DFT results

With HSE06+D3(BJ), we obtain for C₈H₅NiS₅ in P2₁ a computed energy gap of 1.17 eV.
With PET-OMat-S (machine-learned potential), we obtain for Cu1 Ge2 La1 Zn1 in I4̄m2 (remark: without LO-TO splitting) an ω_max(Γ) of 226 1/cm.
With DD-PBE0, we obtain for ordered Sn₀.₅Ge₁.₅O₃ in R3 a computed energy gap of 4.41 eV.
With DFT-PBEsol, we obtain for C1 Cr1 Ga1 V1 in P3̄m1 a compression modulus of 200 GPa.